First-principles data

Mg2AgPdSb2 [P-4m2] by LDA → enthalpy of mixing ΔH$_{mix}$ from the F$\bar{4}$3m end members MgPdSb and MgAgSb -15.53 meV/atom